Y4Fe4In (C2/m) / r2SCAN / Fermi-level density of states: 0.75 per eV per atom
Mg3RuGa2 (Immm) / r2SCAN / Fermi-level density of states: 0.35 per eV per atom
T-50 boron / r2SCAN / Fermi-level density of states: 0.28 per eV per atom
ZrTi5N6 (C2/m) / r2SCAN / Fermi-level density of states: 0.42 per eV per atom
SrAg3In4 (P4/mmm) / r2SCAN / Fermi-level density of states: 0.40 per eV per atom
Sr2Pd5Sn4 (Fmmm) / r2SCAN / Fermi-level density of states: 0.57 per eV per atom
CrPtZn2 (Fm-3m) / r2SCAN / Fermi-level density of states: 0.22 per eV per atom
Sr3Rh4Zn2 (C2/m) / r2SCAN / Fermi-level density of states: 0.62 per eV per atom
HfZrIrCu (F-43m) / r2SCAN / Fermi-level density of states: 0.71 per eV per atom
Mn2Pd9Zn (P4/mmm) / r2SCAN / Fermi-level density of states: 0.89 per eV per atom
Ni3Co2Te8 (C2/m) / r2SCAN / Fermi-level density of states: 0.53 per eV per atom
Mg3CrAu12 (P4/mmm) / r2SCAN / Fermi-level density of states: 0.31 per eV per atom
UPdIn (P-62m) / r2SCAN / Fermi-level density of states: 0.73 per eV per atom
ordered In0.125Ga0.75Al0.125 (P4/mmm) / r2SCAN / Fermi-level density of states: 0.36 per eV per atom
Ba6Pd2PtAg (R3) / r2SCAN / Fermi-level density of states: 0.64 per eV per atom
ScHf5Zr3 (P6_3/mcm) / r2SCAN / Fermi-level density of states: 0.55 per eV per atom
ordered Ba0.25Sr0.75Mg (P4/mmm) / r2SCAN / Fermi-level density of states: 0.85 per eV per atom
Zr2Pd3Au (P4mm) / r2SCAN / Fermi-level density of states: 0.30 per eV per atom
Sc3FeRu2 (P4/mmm) / r2SCAN / Fermi-level density of states: 0.60 per eV per atom
Ta5Mn4Pd (P4/mmm) / r2SCAN / Fermi-level density of states: 0.32 per eV per atom
La2CePt3Sn3 (Amm2) / r2SCAN / Fermi-level density of states: 0.27 per eV per atom
Cu15Zn4Si (P4/mmm) / r2SCAN / Fermi-level density of states: 0.29 per eV per atom
SrIn4Sn4 (P4_2/nmc) / r2SCAN / Fermi-level density of states: 0.18 per eV per atom
zirconium digermanide (ZrGe2) (Fddd) / r2SCAN / Fermi-level density of states: 0.33 per eV per atom
Pd8Ge2As (C2/m) / r2SCAN / Fermi-level density of states: 0.32 per eV per atom
NiCu5 (Cm) / r2SCAN / Fermi-level density of states: 0.45 per eV per atom
Sr4Au2O (I4/mmm) / r2SCAN / Fermi-level density of states: 0.37 per eV per atom
Sr3La3Ge4 (Amm2) / r2SCAN / Fermi-level density of states: 0.21 per eV per atom
RbMnP2Se7 (P1) / r2SCAN+rVV10 / Fermi-level density of states: 0.12 per eV per atom
CaY2S3 (Immm) / r2SCAN / Fermi-level density of states: 0.34 per eV per atom
Ta2Nb4Mo (P-1) / r2SCAN / Fermi-level density of states: 1.16 per eV per atom
Ba2Ag5Zn5 (Pmmm) / r2SCAN / Fermi-level density of states: 0.44 per eV per atom